DFT results

[GLLB-SC] ZnHfN2 [I-42d]: mean electron mass = 0.47 electron masses
[DFT-LDA] K2PbSnP2 [P3m1]: theoretical band gap = 0.68 eV
[HSE06+D3] SeS3 [P1]: volume = 29.3 Å³ per atom
[r²SCAN] TiZrW2N4 [Amm2]: volume = 10.5 Å³ per atom
[HSE] 2H-InCuO2 [P63/mmc]: theoretical band gap = 1.69 eV
[DFT-LDA] Hf2Si3Ge5 [R3m] (remark: doubtful: it includes the strain energy of another functional's geometry): energy of formation = 0.29 eV per atom
[r²SCAN] YZrF6 [Fm-3m], +0.5% axial strain in the [110] direction: volume = 19.7 Å³ per atom
[DD-r2SCANH] Ba3PtO4 [I4/mmm]: theoretical smallest direct gap = 3.486 eV
[r2SCAN+D3(BJ)] Mg2Hg2SSe3 [P3m1] (remark: doubtful): mean electronic relative permittivity = 6.660, long-wavelength refractive index (mean over directions) = 2.581
[rev-vdW-DF2] Lu2TaNbSe8 [C2] (remark: doubtful: it includes the strain energy of another functional's geometry): energy of formation = -1.04 eV per atom
[GGA-PBEsol] PdCuGa2 [P4/mmm]: resistivity times mean free path, ρλ (in the basal plane) = 10.50 10⁻¹⁶ Ω m², resistivity times mean free path, ρλ (along c) = 10.33 10⁻¹⁶ Ω m²
[HSEsol] Pb2GeSn [Pmm2], at 1.5 GPa: volume = 32.8 Å³ per atom
[HSE] Ga4PAsSb2 [Pmm2], uniaxial [010] strain of +1.5%, laterally clamped: theoretical smallest direct gap = 0.583 eV, energy relative to the unstrained cell = 2.179 meV/atom, uniaxial stress, positive in tension = 1.827 GPa
[MACE-MPA-0 (machine-learned potential)] Nb2Fe [P-3m1]: energy of formation = 0.01 eV per atom
[GGA-PBEsol] Cu2InGaS4 [I-42m]: shear modulus (Hill average) = 31.50 GPa, Young's modulus (Hill average) = 83.82 GPa, elastic constant C11 = 108.4 GPa, elastic constant C12 = 72.19 GPa, elastic constant C13 = 68.48 GPa
[PET-OMat-S (machine-learned potential)] MgSc2Sn [P4/mmm]: elastic constant C44 = 54.80 GPa, Poisson's ratio (Hill average) = 0.250, longitudinal speed of sound in a polycrystal = 5.155 km/s, transverse speed of sound in a polycrystal = 2.976 km/s, elastic Debye temperature = 349.2 K
[TASK] MgIn2Se2Te2 [C2]: mean electron mass = 0.28 electron masses
[r2SCAN+D3(BJ)-ATM] Cs4Cd2SeS3 [Cm]: energy of mixing from Cs2CdS2 and Cs2CdSe2 in the Ibam structure = 1.630 meV/atom
[r²SCAN] TaNiSi [F-43m], at 20 GPa: density of states within about 0.2 eV of the Fermi level = 0.650 states/eV per atom, mean Fermi velocity = 4.238 10⁵ m/s, Drude plasma energy (mean over directions) = 5.078 eV, resistivity times mean free path, ρλ (mean over directions) = 8.784 10⁻¹⁶ Ω m²
[SOGGA] KRbLaYTe4 [P2/m], -0.8% isotropic strain within the (001) plane: volume = 36.3 Å³ per atom
[revTPSS] TiTa2Cr [P4/mmm]: density of states within about 0.2 eV of the Fermi level = 1.484 states/eV per atom, mean Fermi velocity = 3.422 10⁵ m/s
[GGA-PBEsol] MgCd4Se2Te3 [R3m]: elastic constant C13 = 30.34 GPa, elastic constant C33 = 70.02 GPa, elastic constant C44 = 11.63 GPa, Poisson's ratio (Hill average) = 0.356, longitudinal speed of sound in a polycrystal = 3.402 km/s, transverse speed of sound in a polycrystal = 1.607 km/s
[MACE-MPA-0 (machine-learned potential)] Ca4BiS2Br [I4/mmm]: elastic constant C44 = 18.56 GPa, highest zone-centre vibration of the computed cell = 243.7 cm⁻¹, Poisson's ratio (Hill average) = 0.246, longitudinal speed of sound in a polycrystal = 4.450 km/s, transverse speed of sound in a polycrystal = 2.582 km/s, elastic Debye temperature = 281.8 K
[GGA-PBEsol] Zr3In [P63/mmc]: energy of formation = -0.27 eV per atom